r2SCAN gives lead-site tin in orthorhombic PbZrO3 (4-fold oxygen-coordinated 4g site, mean bond distance 2.50 Å) a distance from the Sn atom to its nearest neighbour, O (charge +2) of 1.98 Å, a displacement of the Sn atom from the lattice site (charge +2) of 0.55 Å, a distance from the Sn atom to its nearest neighbour, O (charge 0) of 2.20 Å, a displacement of the Sn atom from the lattice site (charge 0) of 0.23 Å, a distance from the Sn atom to its nearest neighbour, O (charge -2) of 2.20 Å and a displacement of the Sn atom from the lattice site (charge -2) of 0.28 Å.

HSE06 predicts that yttrium-site tin in cubic Y2O3 (Ia-3, No. 206) (Wyckoff 8a site, 6-fold coordinated by O, mean neighbour distance 2.28 Å) has a distance from the Sn atom to its nearest neighbour, O (charge +1) of 2.12 Å, a displacement of the Sn atom from the lattice site (charge +1) of 0.00 Å, a distance from the Sn atom to its nearest neighbour, O (charge -3) of 2.38 Å and a displacement of the Sn atom from the lattice site (charge -3) of 0.75 Å.